First-principles data

monoclinic ordered InSe<sub>0.5</sub>S<sub>0.5</sub> (Cm, no. 8), 50% unlike-species pairs, Cm ordering / PET-OMat-S (machine-learned potential) (remark: doubtful: it includes the strain energy of another functional's geometry) / energy relative to the Cm ordering with 39% unlike pairs -1.352 meV atom⁻¹
monoclinic GaAl<sub>2</sub>N<sub>3</sub> (Cm, no. 8), 44% unlike-species pairs, Cm ordering / PET-OMAD-S (machine-learned potential) / energy relative to the Cm ordering with 39% unlike pairs -0.277 meV atom⁻¹